DFT results

At the ωB97X-D3(BJ) level, the addition channel of the gas-phase VOCl₃ + BH₃ reaction leading to VH(BH₂O)Cl₃ shows a V Hirshfeld charge (product) of 0.41 e and a B Hirshfeld charge (product) of 0.25 e.